Computed values

* gas-phase reaction Si(CF3)(NMe2)3 → Si(CF3)(NMe2)2 + NMe2: a collision-limit estimate on r2SCAN-D4//PBE0-D3(BJ) (remark: not checked against measurements) common logarithm of an upper bound on the high-pressure-limit rate constant in s⁻¹ at 200 °C -21.0, common logarithm of an upper bound on the high-pressure-limit rate constant in s⁻¹ at 300 °C -13.8, common logarithm of an upper bound on the high-pressure-limit rate constant in s⁻¹ at 400 °C -8.8
* gas-phase reaction Al(MeCp)3 → Al(MeCp)2 + MeCp: a collision-limit estimate on ωB97M(2)//PBE0-D3(BJ) (remark: not checked against measurements) common logarithm of an upper bound on the high-pressure-limit rate constant in s⁻¹ at 200 °C -8.9, common logarithm of an upper bound on the high-pressure-limit rate constant in s⁻¹ at 300 °C -3.7, common logarithm of an upper bound on the high-pressure-limit rate constant in s⁻¹ at 400 °C 0.0
* gas-phase reaction [In(NEt2)]2 → 2 In(NEt2): a collision-limit estimate on ωB97M(2)//PBE0-D3(BJ) (remark: not checked against measurements) common logarithm of an upper bound on the high-pressure-limit rate constant in s⁻¹ at 200 °C 6.8, common logarithm of an upper bound on the high-pressure-limit rate constant in s⁻¹ at 300 °C 8.9, common logarithm of an upper bound on the high-pressure-limit rate constant in s⁻¹ at 400 °C 10.3
* the gas-phase reaction NbEtF4 → NbF4 + Et: a collision-limit estimate on CCSD(T)//PBE0-D3(BJ) (remark: not checked against measurements) common logarithm of an upper bound on the high-pressure-limit rate constant in s⁻¹ at 200 °C -5.0, common logarithm of an upper bound on the high-pressure-limit rate constant in s⁻¹ at 300 °C -0.7, common logarithm of an upper bound on the high-pressure-limit rate constant in s⁻¹ at 400 °C 2.3
* gas-phase reaction SMe2 → SMe + Me: a collision-limit estimate on ωB97M(2)//PBE0-D3(BJ) (remark: not checked against measurements) common logarithm of an upper bound on the high-pressure-limit rate constant in s⁻¹ at 200 °C -15.8, common logarithm of an upper bound on the high-pressure-limit rate constant in s⁻¹ at 300 °C -9.9, common logarithm of an upper bound on the high-pressure-limit rate constant in s⁻¹ at 400 °C -5.7
* gas-phase reaction Nb(OtBu)5 → Nb(OtBu)4 + OtBu: a collision-limit estimate on PBE0-D3(BJ) (remark: not checked against measurements) common logarithm of an upper bound on the high-pressure-limit rate constant in s⁻¹ at 200 °C -17.0, common logarithm of an upper bound on the high-pressure-limit rate constant in s⁻¹ at 300 °C -10.4, common logarithm of an upper bound on the high-pressure-limit rate constant in s⁻¹ at 400 °C -5.9
* gas-phase reaction [GeBr2]2 → 2 GeBr2: a collision-limit estimate on r2SCAN-D4//PBE0-D3(BJ) (remark: not checked against measurements) common logarithm of an upper bound on the high-pressure-limit rate constant in s⁻¹ at 200 °C 9.6, common logarithm of an upper bound on the high-pressure-limit rate constant in s⁻¹ at 300 °C 11.2, common logarithm of an upper bound on the high-pressure-limit rate constant in s⁻¹ at 400 °C 12.3
* gas-phase reaction Hf(OMe)4(OH2) → Hf(OMe)4 + H2O: a collision-limit estimate on ωB97M-V//PBE0-D3(BJ) (remark: not checked against measurements) common logarithm of an upper bound on the high-pressure-limit rate constant in s⁻¹ at 200 °C 11.9, common logarithm of an upper bound on the high-pressure-limit rate constant in s⁻¹ at 300 °C 12.7
* gas-phase reaction AlCl2(Me-amd) → AlCl(Me-amd) + Cl, Me-amd: N,N'-dimethylacetamidinato: a collision-limit estimate on ωB97M(2)//PBE0-D3(BJ) (remark: not checked against measurements; a structure keeps a stray imaginary mode) common logarithm of an upper bound on the high-pressure-limit rate constant in s⁻¹ at 200 °C -40.3, common logarithm of an upper bound on the high-pressure-limit rate constant in s⁻¹ at 300 °C -30.3, common logarithm of an upper bound on the high-pressure-limit rate constant in s⁻¹ at 400 °C -23.3
* gas-phase reaction Te(NMe2) → Te + NMe2: a collision-limit estimate on ωB97M-V//PBE0-D3(BJ) (remark: not checked against measurements; spin-orbit coupling is treated only roughly) common logarithm of an upper bound on the high-pressure-limit rate constant in s⁻¹ at 200 °C -3.4, common logarithm of an upper bound on the high-pressure-limit rate constant in s⁻¹ at 300 °C 0.1, common logarithm of an upper bound on the high-pressure-limit rate constant in s⁻¹ at 400 °C 2.5
* gas-phase reaction HfF4(NCMe) → HfF4 + MeCN, NCMe: acetonitrile: a collision-limit estimate on CCSD(T)//PBE0-D3(BJ) (remark: not checked against measurements) common logarithm of an upper bound on the high-pressure-limit rate constant in s⁻¹ at 200 °C 8.4, common logarithm of an upper bound on the high-pressure-limit rate constant in s⁻¹ at 300 °C 9.9, common logarithm of an upper bound on the high-pressure-limit rate constant in s⁻¹ at 400 °C 11.0
* gas-phase reaction PdMe2(cod) → PdMe(cod) + Me, cod: 1,5-cyclooctadiene: a collision-limit estimate on r2SCAN-D4//PBE0-D3(BJ) (remark: not checked against measurements) common logarithm of an upper bound on the high-pressure-limit rate constant in s⁻¹ at 200 °C -5.9, common logarithm of an upper bound on the high-pressure-limit rate constant in s⁻¹ at 300 °C -1.5, common logarithm of an upper bound on the high-pressure-limit rate constant in s⁻¹ at 400 °C 1.5